According to r2SCAN+rVV10, a-SiO<sub>x</sub>N<sub>y</sub> (O:N = 68:32) (remark: a learned potential made the glass; this method failed its lab check; its conductivities tend to be low) has an Allen–Feldman (AF) thermal conductivity at T = 300 K of 1.05 W/mK and a heat diffusivity at 300 K of 0.573 mm²/s.
According to HSE06, a W atom occupying an Y site (WY) in a-O<sub>0.6</sub>Y<sub>0.4</sub> (mean over sites) (remark: this method failed its lab check; a learned potential made the glass) has a (+3/+2) CTL above the VBM of 2.77 eV, a (+3/+2) CTL below the CBM of 2.38 eV, a (+2/+1) CTL above the VBM of 3.37 eV, a (+2/+1) CTL below the CBM of 1.79 eV, a (+1/0) CTL above the VBM of 3.72 eV and a (+1/0) CTL below the CBM of 1.44 eV.